Simulation summary

HSE06 gives LaWF₆ [#225] (with the lattice vectors of ScWF₆) (remark: doubtful: the result may have an error that comes from the set-up or the analysis) a lowest zone-center optical phonon frequency (negative if imaginary) of -1616 cm^-1. PET-OMat-S (machine-learned potential) gives KIrSe2 [R3m] a lowest zone-center optical phonon frequency (negative if imaginary) of 91.63 cm^-1. PBEsol gives VTl2F4 [I4/mmm] a lowest zone-center optical phonon frequency (negative if imaginary) of 29.92 cm^-1. r2SCAN+D3(BJ)-ATM gives Ba4SeS2Te [Pmmm] a lowest zone-center optical phonon frequency (negative if imaginary) of 42.99 cm^-1, an average high-frequency dielectric constant of 4.772 and a directionally averaged long-wavelength refractive index of 2.184. r2SCAN predicts that ordered Ga₂Te₁.₅Se₁.₅ [#1] (P = 4 GPa) has a lowest zone-center optical phonon frequency (negative if imaginary) of 45.76 cm^-1, an average high-frequency dielectric constant of 8.693 and a directionally averaged long-wavelength refractive index of 2.948. SevenNet-0 (machine-learned potential) gives NbTaC [#11] a lowest zone-center optical phonon frequency (negative if imaginary) of 117.0 cm^-1. r2SCAN gives CuCd₂InS₄ [#121] a lowest zone-center optical phonon frequency (negative if imaginary) of 61.50 cm^-1. rVV10 gives Sn₂PtS₃Te₃ [#156] a lowest zone-center optical phonon frequency (negative if imaginary) of 19.35 cm^-1. LDA predicts that beta-Si₃N₄ has a lowest zone-center optical phonon frequency (negative if imaginary) of 179.8 cm^-1. PBEsol gives In2Ge2S7 [C2/m] a lowest zone-center optical phonon frequency (negative if imaginary) of -189.1 cm^-1. r2SCAN gives Au2AgZn [P4/mmm] (at 8 GPa) a lowest zone-center optical phonon frequency (negative if imaginary) of 69.41 cm^-1. PBEsol gives LuInSe2 [R3m] (+1% biaxial strain in the (0001) plane, other dimensions held) a lowest zone-center optical phonon frequency (negative if imaginary) of 43.55 cm^-1. r2SCAN+D3(BJ) predicts that Ti₂GeAsTe₂ [#115] (with the lattice vectors of Ti₂SiAsTe₂) has a lowest zone-center optical phonon frequency (negative if imaginary) of 71.11 cm^-1. HSE06 gives BaMgAu₂In₂ [#164] a lowest zone-center optical phonon frequency (negative if imaginary) of 41.58 cm^-1. LDA predicts that LiCuSc₂Te₄ [#121] has a lowest zone-center optical phonon frequency (negative if imaginary) of 33.88 cm^-1. r2SCAN+D3(BJ) predicts that SrPtTeO₆ [#149] ((0001) biaxial strain, ε = -3%) has a lowest zone-center optical phonon frequency (negative if imaginary) of 128.9 cm^-1, an average high-frequency dielectric constant of 3.937, a directionally averaged long-wavelength refractive index of 1.984 and a Δn (ne − no) of -0.328.